HfSi7C8 (Pm, monoclinic) was studied in HSE06, where its calculated widest gap near the Fermi level equals 2.617 eV and its calculated gap between filled and empty levels equals 2.617 eV.